Ti2CrN3 (space group Immm), +0.8% isotropic strain within the (001) plane; PBEsol; magnetic moment 0.31 μB per atom
ZrVMn (space group Imma), fixed ZrNbMn cell; PBEsol (remark: doubtful); magnetic moment 0.11 μB per atom
nickel monoxide (space group R-3m), -1.5% isotropic strain within the (0001) plane; PBE; magnetic moment 0.00 μB per atom
MoCo2 (space group Fd-3m), +1.5% strain applied along the [001] axis; PBEsol; magnetic moment 0.45 μB per atom
RhCo7 (space group C2/m); PBEsol; magnetic moment 1.53 μB per atom
half-Heusler MnPdSb; r2SCAN; magnetic moment 1.41 μB per atom [lab value: saturation moment per atom = 1.32 μB (C1b)]
manganese thiophosphate, 2D slab, in-plane ε_xx = ε_yy = -0.75%; PBE; magnetic moment 1.00 μB per atom
Mn2AuPdNi4 (space group Pmmm); PBEsol; magnetic moment 1.20 μB per atom
CrMnO4 (space group Cmmm), -2.25% strain applied along the [100] axis; PBE; magnetic moment 0.16 μB per atom [lab value: unstrained Mn0.5Cr0.5O2 (alloy, orthorhombically distorted rutile, CaCl2 type, Pnnm): saturation moment per atom = 0.107 μB]
magnesium chromite (space group Cmc21), +1% strain applied along the [001] axis; PBE; magnetic moment 0.00 μB per atom
MnBi2Te4 (space group R-3m); LAK; magnetic moment 0.71 μB per atom
L10 MnNi (space group P4/mmm), at 3 GPa; PBEsol; magnetic moment 0.00 μB per atom